DFT results

Zr5Ga2Sb [Fmmm], neutral Zr-on-Ga antisite, 32-atom cell
functional: vdW-DF2
density of states within about 0.4 eV of the Fermi level: 0.980 states/eV per atom

AgAl3 [P4/nmm], (100) surface, 12.9 Å film
functional: DFT-r2SCAN
calculated band gap: 0.00 eV

In$_{5}$Ga$_{2}$N$_{7}$ [I$\bar{4}$m2, #119]
functional: GFN1-xTB (tight binding)
elastic constant C44: 41.26 GPa
Poisson's ratio (Hill average): 0.317
Vickers hardness (empirical estimate): 5.212 GPa

antiperovskite Ti$_{3}$InN, Rh$_\text{Ti}$, substituted fraction x = 1/24
functional: DFT-r2SCAN
remark: doubtful: the moment doesn't fit the electron count, so bands are partly filled on this k-mesh
net spin moment of the cell: 2.835 μB
largest spin moment on one atom: 0.527 μB